Compound	Space group	Case	Theory	E − E_ref (RPBE, ref: lower-energy structure in the trial report) [meV atom⁻¹]
UVB4	Cmmm	compare: structure	RPBE against the same structure	49